Formula; Space group; System; Theory; Remark; Result
Al vacancy on Al-terminated D019 Al3Y(10-11); -; ideal cut, lowest-energy termination; RPBE; "not checked against measurements; uses lower magnetic states in which it wasn't relaxed; this ideal face wouldn't be stable in equilibrium"; effective formation energy E_f,eff at T = 300 °C, referenced to the stoichiometric bulk 0.21 eV
ZrSi2; Cmcm; Si_Zr-V_Zr pair; GGA-PBEsol; the same calculation in r2SCAN missed its lab check on diffusion in compounds; effective defect formation energy in the stoichiometric compound at 300 °C 3.07 eV
Al adatom on Al/Ni-terminated D513 Ni2Al3(11-20); -; ideal cut; GGA-PBEsol; "not checked against measurements; its lowest form is Al on Ni's site plus Ni adatom; this ideal face wouldn't be stable in equilibrium"; effective formation energy E_f,eff at T = 300 °C, referenced to the stoichiometric bulk -0.48 eV
LuAl2; Fd-3m; aluminum vacancy; RPBE; the same calculation in r2SCAN missed its lab check on diffusion in compounds; effective defect formation energy in the stoichiometric compound at 300 °C 1.46 eV
the Pd adatom on Pd-terminated Fe2P-type Pd2Si(10-11); -; ideal cut, lowest-energy termination; RPBE; "not checked against measurements; the crystal distorts easily, so it may depend on the cell"; effective formation energy E_f,eff at T = 300 °C, referenced to the stoichiometric bulk 0.08 eV
Al atom adsorbed on Ca-terminated C15-Al2Ca(100); -; ideal cut, lowest-energy termination; r²SCAN; "not checked against measurements; uses lower magnetic states in which it wasn't relaxed; this ideal face wouldn't be stable in equilibrium"; effective formation energy E_f,eff at T = 300 °C, referenced to the stoichiometric bulk 0.27 eV
TiSi2; Cmcm; silicon vacancy; RPBE; the same calculation in r2SCAN missed its lab check on diffusion in compounds; effective defect formation energy in the stoichiometric compound at 300 °C 0.81 eV
Al adatom on the Al/Rh-terminated (110) surface of CsCl-type RhAl; -; ideal cut; r²SCAN; "not checked against measurements; uses lower magnetic states in which it wasn't relaxed"; effective formation energy E_f,eff at T = 300 °C, referenced to the stoichiometric bulk 0.81 eV
ScSi; Cmcm; silicon vacancy; r²SCAN; this method missed its lab check on diffusion in compounds; effective defect formation energy in the stoichiometric compound at 300 °C 2.12 eV
YSi; Cmcm; silicon vacancy; GGA-PBEsol; the same calculation in r2SCAN missed its lab check on diffusion in compounds; effective defect formation energy in the stoichiometric compound at 300 °C 2.30 eV
Rh vacancy on Rh-terminated Pnma Rh2Si(100); -; ideal cut, lowest-energy termination; RPBE; "not checked against measurements; a lower form of the defect may exist"; effective formation energy E_f,eff at T = 300 °C, referenced to the stoichiometric bulk 0.31 eV
Si atom adsorbed on the Si termination of MnP-type PdSi(011); -; ideal cut, lowest-energy termination; RPBE; "not checked against measurements; this ideal face wouldn't be stable in equilibrium"; effective formation energy E_f,eff at T = 300 °C, referenced to the stoichiometric bulk 0.01 eV
Zr2Si; I4/mcm; interstitial Si; GGA-PBEsol; not checked against measurements; effective defect formation energy in the stoichiometric compound at 300 °C 3.89 eV
ZrSi; Cmcm; silicon self-interstitial; RPBE; not checked against measurements; effective defect formation energy in the stoichiometric compound at 300 °C 4.35 eV
Al adatom on Al/Ta-terminated D022 Al3Ta(112); -; ideal cut; GGA-PBEsol; "not checked against measurements; uses lower magnetic states in which it wasn't relaxed"; effective formation energy E_f,eff at T = 300 °C, referenced to the stoichiometric bulk 0.65 eV
Zr vacancy on Al-terminated D023 Al3Zr(103); -; ideal cut, lowest-energy termination; RPBE; "not checked against measurements; its lowest form is Al vacancy plus Al on Zr's site; this ideal face wouldn't be stable in equilibrium"; effective formation energy E_f,eff at T = 300 °C, referenced to the stoichiometric bulk 0.53 eV
isolated Al adatom on C2/m-phase CuAl(20-1) with Al/Cu termination; -; top atoms shifted to the lowest form found in the cut's own cell, cell with β = 125°; r²SCAN; "not checked against measurements; this form of the face wouldn't be stable in equilibrium"; effective formation energy E_f,eff at T = 300 °C, referenced to the stoichiometric bulk 0.35 eV
Si adatom on the Si/Ti-terminated (001) surface of FeB-type TiSi; -; ideal cut, lowest-energy termination; GGA-PBEsol; "not checked against measurements; this ideal face wouldn't be stable in equilibrium"; effective formation energy E_f,eff at T = 300 °C, referenced to the stoichiometric bulk 0.01 eV
single scandium atom adsorbed on the aluminum-terminated (100) face of ScAl in the CsCl structure; -; ideal cut, lowest-energy termination; RPBE; "not checked against measurements; its lowest form is Sc on Al's site plus Al adatom; uses lower magnetic states in which it wasn't relaxed"; effective formation energy E_f,eff at T = 300 °C, referenced to the stoichiometric bulk 0.55 eV
VAl3; I4/mmm; aluminum vacancy, D022 structure; r²SCAN; "this method missed its lab check on diffusion in compounds; uses lower magnetic states in which it wasn't relaxed"; effective defect formation energy in the stoichiometric compound at 300 °C 1.96 eV
AlMo3; Pm-3n; aluminum vacancy; r²SCAN; this method missed its lab check on diffusion in compounds; effective defect formation energy in the stoichiometric compound at 300 °C 3.08 eV
Al vacancy on Al-terminated θ-CuAl2(001); -; ideal cut, lowest-energy termination; RPBE; not checked against measurements; effective formation energy E_f,eff at T = 300 °C, referenced to the stoichiometric bulk 0.55 eV
the Ti vacancy on Si/Ti-terminated Mn5Si3-type Ti5Si3(10-10); -; ideal cut, lowest-energy termination; GGA-PBEsol; not checked against measurements; effective formation energy E_f,eff at T = 300 °C, referenced to the stoichiometric bulk 1.77 eV
the Ru vacancy on Al/Ru-terminated CsCl-type RuAl(211); -; ideal cut; RPBE; "not checked against measurements; uses lower magnetic states in which it wasn't relaxed; this ideal face wouldn't be stable in equilibrium"; effective formation energy E_f,eff at T = 300 °C, referenced to the stoichiometric bulk -0.38 eV
AlPt; P213; Al_Pt-V_Pt pair; RPBE; the same calculation in r2SCAN missed its lab check on diffusion in compounds; effective defect formation energy in the stoichiometric compound at 300 °C 3.48 eV
W5Si3; I4/mcm; silicon vacancy; RPBE; the same calculation in r2SCAN missed its lab check on diffusion in compounds; effective defect formation energy in the stoichiometric compound at 300 °C 0.57 eV
AlZr; Cmcm; Al_Zr-V_Zr pair; RPBE; "the same calculation in r2SCAN missed its lab check on diffusion in compounds; its lowest form is Al vacancy plus 2 × Al on Zr's site"; effective defect formation energy in the stoichiometric compound at 300 °C 3.60 eV
Ti vacancy on Al-terminated D022 Al3Ti(110); -; ideal cut, lowest-energy termination; RPBE; "not checked against measurements; its lowest form is Al vacancy plus Al on Ti's site; uses lower magnetic states in which it wasn't relaxed"; effective formation energy E_f,eff at T = 300 °C, referenced to the stoichiometric bulk 1.56 eV
the Mo adatom on Si-terminated A15 Mo3Si(111); -; ideal cut, lowest-energy termination; RPBE; "not checked against measurements; its lowest form is Mo on Si's site plus Si adatom; this ideal face wouldn't be stable in equilibrium"; effective formation energy E_f,eff at T = 300 °C, referenced to the stoichiometric bulk 0.53 eV
the Si adatom on Si-terminated C40 NbSi2(10-12); -; ideal cut, lowest-energy termination; RPBE; "not checked against measurements; uses lower magnetic states in which it wasn't relaxed; this ideal face wouldn't be stable in equilibrium"; effective formation energy E_f,eff at T = 300 °C, referenced to the stoichiometric bulk -0.10 eV
Mo5Si3; I4/mcm; Si_Mo-V_Mo pair; RPBE; the same calculation in r2SCAN missed its lab check on diffusion in compounds; effective defect formation energy in the stoichiometric compound at 300 °C 2.80 eV
AlHf; Cmcm; hafnium vacancy; GGA-PBEsol; the same calculation in r2SCAN missed its lab check on diffusion in compounds; effective defect formation energy in the stoichiometric compound at 300 °C 2.87 eV